Calculated properties

tetragonal Nb1 Si1 Ta1 (P4/mbm) was studied in DFT (r2SCAN), where its ΔEf equals -0.62 eV per atom.

Within DFT (PBEsol), tetragonal Ca3 Hf8 Sr1 Te6 Y2 Zn3 (I4/mmm) is found to have an atomic volume of 25.2 Å^3/atom.